First-principles data

PBEsol ΔSCF on r2SCAN+rVV10 geometries predicts that a C atom (bonded to N and 2 C; C-N 1.38 Å, C-C 1.40 Å) of intact adsorbed benzotriazole on dried a-SiO2 slab with a free OH coverage of 1.4 nm⁻² and strained Si exposed at the surface (adsorbed at an areal density of 0.69/nm²) (remark: not checked against measurements; one small patch, and a learned potential made the glass; the surface is metastable, as it has a lower form) has a core-level C 1s binding-energy shift (relative to C bonded to N and 2 C in gaseous benzotriazole, 1.38, 1.40 and 1.41 Å from its heavy neighbours) of 1.44 eV.